Simulation summary

Ru₂SmSi₂ (#139) by PBEsol → density of states within about 0.2 eV of the Fermi level 2.482 states/eV per atom, spin polarisation near the Fermi level 77.46 %, largest spin moment on one atom 5.343 μB
fcc nickel, substitutional Sb (Sb_Ni), 1 in 27 by PBEsol → density of states within about 0.4 eV of the Fermi level 1.499 states/eV per atom, spin polarisation near the Fermi level -55.50 %, largest spin moment on one atom 0.626 μB
TiMo2Al (F-43m), (110) surface, 11.0 Å film by WC (remark: doubtful: it includes the strain energy of another functional's geometry) → surface energy 2.23 J/m²
VCa₃N₃ (#63), Sn on the vanadium site (Sn_V), 1 in 4 by PBEsol → net spin moment of the cell 0.928 μB, largest spin moment on one atom 0.126 μB